First-principles data

Co₃IrRu₂Ta₂ (space group C2/m, no. 12) by r2SCAN meta-GGA -> ⟨dNN⟩ (Ir site, 12-fold coordination) 2.661 Å
AgCu₂Ir (space group P2/m, no. 10) by r2SCAN meta-GGA -> ⟨dNN⟩ (Ir site, 12-fold coordination) 2.690 Å